Compound & Space group & Case & Theory & Remark & Result & expt. \\
\hline
gaseous HfCl3(NiPr2) & - & name: trichloro(diisopropylamido)hafnium & PBE0-D3(BJ)//ωB97X-D3(BJ) & not checked against measurements & vertical IP 8.54 eV; adiabatic IE 8.07 eV; EA_ad 0.60 eV; negative-ion vertical detachment energy 1.57 eV & - \\
GaAs & F-43m & 90° Shockley partial, Burgers vector 1/6⟨112⟩, line along ⟨110⟩, glide plane (111), core structure: glide set, with the double-period reconstruction, dipole array with cores 20 Å apart & HSE06 on r2SCAN geometries & this method missed its lab check & topmost filled level over both cores, measured from the top of the bulk valence band, at a bulk gap of 1.36 eV 0.24 eV; energy of the lowest empty state with respect to the top of the bulk valence band, taken over both cores, at a bulk energy gap of 1.36 eV 1.20 eV & - \\
pair of neutral Zr and Nb atoms in vacuum & - & lowest electronic state found, relative to the separate atoms & scalar-relativistic MP2 & not checked against measurements; less sure, as one determinant describes the pair poorly; far from CCSD(T), as second order isn't enough & interaction energy ΔE$_{int}$ at 2 Å -4.875 eV & - \\
reaction (CH₃)₂NNH₂* + O* → CH₃N(CH₂)NH₂* + OH* on the Mo(110) surface & - & - & rev-vdW-DF2 & this method missed its lab check & activation barrier from reactants adsorbed at infinite separation 1.31 eV & - \\
LuAuGe & P63mc & r2SCAN structure & LAK + Boltzmann transport with a constant mean free path & not checked against measurements & transverse orbital magnetoresistance Δρ/ρ at Bλ = 100 T nm (averaged over three axes) 2.8 %; transverse orbital magnetoresistance Δρ/ρ at Bλ = 1000 T nm (averaged over three axes) 120 %; longitudinal orbital MR ratio [ρ(B) − ρ(0)]/ρ(0) at Bℓ = 100 T nm, three-axis mean 0.59 %; longitudinal orbital MR ratio [ρ(B) − ρ(0)]/ρ(0) at Bℓ = 1000 T nm, three-axis mean 13 % & - \\
wurtzite AlN & P63mc & C on N's site, net spin 0 μB at charge +3 and 1 μB at charge +2 & HISS & one charge is never the lowest (negative U); the spin is unsure; this method missed its lab check & (2+/3+) level relative to the valence band maximum 0.92 eV; (2+/3+) level's depth below the conduction band minimum 5.70 eV & - \\
SiH3(NiPr2) adsorbed on bare amorphous InGaZnO4 & - & coverage 0.86 per nm², intact & HSE06-D3//r2SCAN+rVV10 & not checked against measurements; partly dissociated, with a bond stretched by over 18%; one small patch, and a learned potential made the glass; at best metastable, as a reacted form is lower in r2SCAN+rVV10; a bond of the surface opens & binding energy to the surface (negative if bound) -1.81 eV & - \\
initially clean Al(110) after adsorption of 13.3 I atoms per nm² & - & removal of one surface atom as Al(g), 0.90 nm² cell & r2SCAN+rVV10 & not checked against measurements; a rebuilt layer, which a real surface needn't reach; an upper bound & lowest removal energy found among the sites, with any ligands supplied by the surface 2.33 eV & - \\
bare tantalum(110) & - & reaction BuSH → SBu* + H* (by S-H scission; BuSH = butanethiol), 1.23 nm² cell, gas at 10 Pa & transition-state theory on rev-vdW-DF2//r2SCAN+rVV10 & this method missed its lab check on sticking probabilities; an upper limit; no saddle was found & base-10 logarithm of the reactive sticking coefficient, 250 °C 0.0 & - \\
reaction ScCp2Cl* + Al(N(CH3)2)2* → ScCp2* + Al(N(CH3)2)2Cl* on Al/Sc-terminated Al3Sc(111) & - & - & r2SCAN+rVV10//rev-vdW-DF2 & the same calculation in rev-vdW-DF2 missed its lab check & activation barrier from reactants adsorbed at infinite separation 0.50 eV & - \\
VSi2 & P6222 & (10-12) surface, outer planes as cut: Si/Si2/Si/Si at depths of 0.0/0.4/0.9/1.2 Å & r2SCAN+rVV10//rev-vdW-DF2 & not checked against measurements & electron work function 5.08 eV & VSi2 (P6222): work function = 3.2 eV (298 K) \\
α-Al2O3 & R-3c & interstitial H next to interstitial O, charge 0, spin 1/2, about C1 symmetry, nucleus: Al with 6 O at 1.84 to 2.06 Å, 1.89 Å from the atom with the most spin & DD-PBE0 on HSE06 geometries & this charge is never the stable one; the isotropic part lacks core polarization & isotropic hyperfine parameter a for ²⁷Al -13.5 MHz; ²⁷Al dipolar hyperfine coupling b (A$_{∥}$ = a$_{iso}$ + 2b) 0.81 MHz & - \\
the Σ19 (32-50)[0001] symmetric tilt grain boundary in hcp Zr & - & - & r2SCAN & not checked against measurements; r2SCAN puts another bulk phase lower; a lower structure may exist; may depend on the cell's size & Griffith work of fracture to the crystal's plain, relaxed surfaces 3.08 J/m² & - \\
intermediate in the aqueous cleavage of the Si-N bond of Si(NH2)3-N(CH3)2 (a cluster model of SiCN) by water & - & 3 further explicit waters, in pure water, associative path; at this point: adduct & B3LYP-D4/C-PCM & - & Si–N_LG distance (LG: leaving group) 2.196 Å; new-bond length d(Si–O) 1.750 Å; angle between the newly formed bond and the leaving-group bond 176 ° & - \\
isolated O adatom on an unsupported 1T-ZrS$_{2}$ monolayer & - & - & HSE06 & the same atoms are lower as another defect; not checked against measurements & binding energy of the free neutral atom to the sheet (positive if bound) 3.14 eV & - \\
pair of neutral Ti and Tc atoms in vacuum & - & lowest electronic state found, relative to the separate atoms & scalar-relativistic CCSD(T) & not checked against measurements & interaction energy ΔE$_{int}$ at 0.35 Å 4375.7 eV; interaction energy ΔE$_{int}$ at 0.4 Å 3039.7 eV; interaction energy ΔE$_{int}$ at 0.45 Å 2185.6 eV; interaction energy ΔE$_{int}$ at 0.5 Å 1607.1 eV; interaction energy ΔE$_{int}$ at 0.6 Å 915.0 eV; interaction energy ΔE$_{int}$ at 0.8 Å 296.5 eV & - \\
solid Ba(C11H21N2)2 (C11H21N2 has SMILES CC(=CC(C)=NC(C)C)[N-]C(C)C) & - & molecular crystal, space group C2/c, 2 formula units per primitive cell, hypothetical packing copied from the Sr analogue & r2SCAN-D4//rev-vdW-DF2 & the same calculation in rev-vdW-DF2 missed its lab check on differences between like compounds & sublimation energy at 0 K without ZPE 132.2 kJ/mol; molar enthalpy of sublimation at T = 298 K, taken as the electronic sublimation energy minus 2RT 127.2 kJ/mol; D4 dispersion correction to the static sublimation energy 94.2 kJ/mol & - \\
tetragonal (P42/nmc) Hf$_{0.5}$Zr$_{0.5}$O$_{2}$ doped with V on 12.5% of the cation sites and charge-compensating vacancies on 3.12% of the cation sites & - & stress-free, one quasi-random Zr14Hf13V4O64 cell & r2SCAN+rVV10 & the tetragonal cell is distorted, and is tetragonal only on average & mean net Bader charge of V 2.32 e; mean net Bader charge of Hf 2.73 e; mean net Bader charge of Zr 2.69 e; mean net Bader charge of O -1.29 e & - \\
the gas-phase dissociative ionization e⁻ + Pt(C2H4)(CO)2 → Pt(CO)2 + C2H4⁺ + 2 e⁻ & - & - & PBE0-D3(BJ)//ωB97X-D3(BJ) & not checked against measurements & thermochemical threshold E$_{th}$(0 K) 11.43 eV & - \\
B-precovered Ir(111) (23.3 × 10¹⁴ B cm⁻²): H$_{2}$* → 2 H* & - & 1.03 nm² cell & RPBE//rev-vdW-DF2 & the search may have missed a lower arrangement of the layer & activation energy from the adsorbed reactant 0.32 eV; reverse E$_{a}$ relative to isolated adsorbed products 1.67 eV; transition-state energy relative to the gas-phase reactant 0.35 eV & - \\
thermal ALD of Al3Ti on Al-terminated Al3Ti(110) from Ti(N(CH3)2)2Cl2, then Al(CH3)3 & - & doses: 10 Pa for 2 s then 100 Pa for 10 s, with 5 s purges & a mean-field microkinetic model on r2SCAN+rVV10//rev-vdW-DF2 (worse than guessing on published processes) & this model missed its lab check; growth from the precursor alone may be false; the model has no sink for the precursor's carbon, so any that stays limits growth; saturation is unsure, as dense layers rebuild the surface; the cycles deposit an excess of the co-reactant's metal, with solid C favoured; the co-reactant alone keeps depositing its own metal; the precursor alone deposits more if its residues can form a compound & net number of Al atoms deposited per unit area per cycle at 400 °C 60 atoms/nm²; net number of Ti atoms deposited per unit area per cycle at 400 °C 0.00 atoms/nm² & - \\
breaking of the Sc-O bond in a cluster model of Sc$_{2}$O$_{3}$, Sc(OH)F(H$_{2}$O)-OSc(OH)$_{2}$(H$_{2}$O), on reaction with HF in the aqueous phase & - & 3 further explicit waters, etchant at 1 mol/L, an alternative to the lowest path found, a path on which the metal first binds the new group & r2SCAN-D4/SMD//B3LYP-D4 & this method missed its lab check; the metal has fewer neighbors than in many solids, so may react far more easily than its film; the metal may hold too few waters; ωB97M-V's barriers on metals are below measured ones; forms with a further bridge, which can be much lower, were left out & ΔG‡ at 25 °C (maximum rise in G from the reactants or any prior minimum) 44.7 kJ/mol & - \\
electron-impact dissociative attachment of TiCl$_{4}$ gas forming TiCl$_{3}$ and Cl⁻ & - & - & B2GP-PLYP-D3(BJ)//ωB97X-D3(BJ) & not checked against measurements & thermochemical threshold E$_{th}$(0 K) 0.51 eV & - \\
4H-SiC & - & As at the Si position neighboring interstitial N, 4H polytype, charge 0, on the Si site with 4 C at 1.89 to 1.90 Å, atom: C with 1 N at 1.42 Å, 2 Si at 1.85 to 1.86 Å and 1 As at 1.88 Å, 1.4 Å from the defect & HSE06 ΔSCF on r2SCAN geometries & such values missed their lab check & carbon 1s core-electron binding energy minus its value at the same site in the defect-free lattice 0.81 eV; ΔE$_{B}$(C 1s) relative to the perfect-crystal C site average 0.84 eV & - \\
AlN in the flat-layer P6_3/mmc-type hexagonal structure (planarity imposed), with Ca on 4.17% and Ti on 4.17% of cation sites & - & stress-free, one quasi-random Al44Ca2Ti2N48 cell & r2SCAN+rVV10 & - & mean net Bader charge of Al 2.52 e; mean net Bader charge of Ca 1.38 e; mean net Bader charge of Ti 2.07 e; mean net Bader charge of N -2.46 e & - \\
substrate-free HfO$_{2}$ film 6 cation layers thick, cut parallel to the (110) plane of the tetragonal P42/nmc crystal & - & indexed on a 3.6 × 3.6 × 5.2 Å cell, with 2 × (O replaced by NH) on each face per 26 Å² cell & HSE06 on r2SCAN+rVV10 geometries & not checked against measurements; it may have no barrier to the lower form; sensitive to the arrangement of H; only metastable; the k-mesh can miss a band edge & average ionization potential of the two surfaces 5.12 eV; average electron affinity (EA) of the top and bottom surfaces 1.46 eV; calculated energy band gap (counting any surface states) 3.65 eV & - \\
amorphous Si$_{3}$N$_{4}$ film surface with NH$_{2}$ and NH site densities of 4.3 and 4.3 nm⁻², respectively & - & reaction [C2H3O2]* + Hf(NMe2)4 → NMe2* + [C2H3O2]Hf(NMe2)3 (Hf(NMe2)4 = tetrakis(dimethylamido)hafnium) at a full inhibitor layer of acetic acid (bound by AcOH + NH2* → C2H3O2* + NH3; 4.3 per nm²), less one molecule per cell,, 1.16 nm² cell & r2SCAN+rVV10 & not checked against measurements; its edge-sharing tetrahedra may be unusually reactive; one patch of a glass that a learned potential made; the slab has a lower form & reaction energy from the separated reactants to the adsorbed products -1.77 eV & - \\
reaction HF* + O* → OH* + F* on Ru(0001) & - & - & harmonic transition-state theory on rev-vdW-DF2 & this method missed its lab check on barriers & lg(k$_{f}$/s⁻¹) at 200 °C, site-normalised, unit coverages 10.8; lg(k$_{f}$/s⁻¹) at 300 °C, site-normalised, unit coverages 10.8; lg(k$_{f}$/s⁻¹) at 400 °C, site-normalised, unit coverages 10.9; common logarithm of the rate constant of the back reaction in s⁻¹ per site, at 300 °C and unit coverages 11.4 & - \\
the gas-phase ion-pair formation e⁻ + SnH3(NEt2) → SnH3⁻ + NEt2⁺ (rearranged) + e⁻ & - & - & ωB97M-V//ωB97X-D3(BJ) & not checked against measurements & thermochemical threshold E$_{th}$(0 K) 5.73 eV & - \\
reaction in which aqueous H$_{2}$O$_{2}$ oxidizes the germanium–germanium bond of the Ge(GeH$_{3}$)(SiH$_{3}$)(OH)-GeH$_{3}$ cluster model for SiGe & - & 3 further explicit waters, etchant at 1 mol/L, multistep oxidation & PBE0-D3(BJ)/SMD//B3LYP-D4 & this method missed its lab check; in ωB97M-V/SMD it lies below a neighboring minimum, so is no barrier from that side & free energy of activation from the separated reactants to the first transition state at 25 °C (Ge–O bond formation with 3 hydrogen transfers) 102.3 kJ/mol & - \\
SiH(SiH$_{3}$)$_{2}$-H + ClO⁻ reaction (aqueous Si-H oxidation, cluster model of Si) & - & 3 further explicit waters, etchant at 1 mol/L, multistep oxidation & ωB97M-V/C-PCM//B3LYP-D4 & this method missed its lab check & ΔG$_{RC}$ relative to isolated reactants (T = 25 °C) 36.7 kJ/mol; activation free energy from the separated reactants to the first transition state (Si–O bond formation) at 25 °C 47.1 kJ/mol; Gibbs free energy change for forming the intermediate adduct from the separated reactants at 25 °C 44.4 kJ/mol; Gibbs energy of the second transition state relative to the separated reactants (H-O forms, Si-H breaks and O-Cl breaks, 25 °C) 93.4 kJ/mol; Gibbs free energy of the product complex relative to the separated reactants at 25 °C -365.2 kJ/mol & - \\
wurtzite CdSe & - & interstitial B & r2SCAN+rVV10 & a lower state may be missing; the spin is unsure & number of unpaired electrons per defect of charge +3 0.0; number of unpaired electrons per defect of charge +1 0.0; number of unpaired electrons per defect of charge 0 1; local magnetic moment on the B atom in charge state 0, within its PAW sphere 0.19 Bohr magnetons & - \\